| compound | space group | system | theory | remark | result |
|---|---|---|---|---|---|
| ferroelectric orthorhombic hafnium(IV) oxide | - | Al incorporated on the Hf sublattice neighboring Mg incorporated on the Hf sublattice | PBE0 | the host may rearrange around Al_Hf–Mg_Hf(-1); the host may rearrange around Mg_Hf(0) | binding energy (positive if they attract) (Al_Hf(-1) + Mg_Hf(0) → Al_Hf–Mg_Hf(-1)) 1.24 eV |
| Cu2ZrS3 | P21/m | - | r2SCAN+rVV10 | - | layer thickness between outermost nuclei 3.17 Å; layer spacing in the crystal 5.75 Å; shortest contact between layers 3.55 Å |
| ordered Hf0.5Zr0.5O2 | Pc | La incorporated on the Zr sublattice neighboring Ta incorporated on the Hf sublattice, an ordered alloy | HSE | - | transition level above valence band (+1/0) 0.57 eV; transition level below conduction band (+1/0) 5.02 eV; transition level above valence band (0/-1) 4.78 eV; transition level below conduction band (0/-1) 0.80 eV |
| InSiSe3 | P-31m | - | r2SCAN+rVV10 | - | nearest neighbours (Si–Se) 2.28 Å; nearest neighbours (Si–Si) 2.28 Å; nearest neighbours (In–Se) 2.80 Å |
| Cd3BeS4 | I-42m | F incorporated on the S sublattice, in the growth that favours it most | r2SCAN with HSE06 band edges | further charges may be stable | formation energy with Fermi level in mid gap 1.21 eV |
| (110)-oriented Bi2PdO4 surface | P4/ncc | terminated by a half-occupied layer of Bi, with 2 O beneath | r²SCAN | - | tensile surface stress averaged over directions 0.1 N/m |
| sulvanite copper niobium sulfide | P-43m | Cu–Nb antisite pair, charge: 0 | r²SCAN | - | energy to exchange two nearby atoms 3.12 eV |
| Zn0.9Cd0.1Te | P63mc | random alloy | r2SCAN+rVV10 | - | volume 29 Å³/atom |